Calculated properties

r²SCAN run on amorphous In-Zn oxide (In:Zn = 1:3), Zn atom (bonded to 4 O; 3.65 Å from the defect) at an O vacancy (charge +2; the missing O was bonded to 3 In and 1 Zn; nearest metals Zn at 1.7 Å, In at 2.6 Å, In at 2.7 Å, In at 2.8 Å and Zn at 3.2 Å) (remark: not checked against measurements; a learned potential made the glass; includes a lasting rearrangement of the glass; without the cell's charged background, about 0.2 eV higher per unit of positive charge; with the core hole its sign may differ) finished: initial-state Zn 1s binding energy relative to the average for zinc in the defect-free film = -0.53 eV, ΔEB(Zn 1s, initial state) with respect to the same site in the defect-free cell = -0.03 eV
r²SCAN run on amorphous Ga-Zn oxide (Ga:Zn = 1:5), Zn atom (bonded to 4 O; 3.88 Å from the defect) at an O vacancy (charge +2; the missing O was bonded to 1 Ga and 3 Zn; nearest metals Zn at 2.3 Å, Zn at 2.4 Å, Ga at 2.7 Å, Zn at 2.7 Å and Zn at 3.2 Å) (remark: not checked against measurements; a learned potential made the glass; without the cell's charged background, about 0.2 eV higher per unit of positive charge; with the core hole its sign may differ) finished: initial-state Zn 1s binding energy relative to the average for zinc in the defect-free film = -0.01 eV, ΔEB(Zn 1s, initial state) with respect to the same site in the defect-free cell = -0.01 eV